Calculated properties

## BiTe (space group P-3m1), Se substituting for Te (site 2 of 3), 16.7% Se
PBE+D3(BJ) results
lattice constant a: 4.389 Å
lattice parameter c: 23.50 Å
mean dopant-site bond length (CN = 3): 2.926 Å
change in average atomic volume: -2.457 %

## AlGaO3 (space group R3c), substitutional mercury impurity at the gallium site (HgGa), 1 in 8
PBE results
lattice constant a: 4.987 Å
lattice parameter c: 13.42 Å
mean dopant-site bond length (CN = 6): 2.269 Å
change in average atomic volume: 2.624 %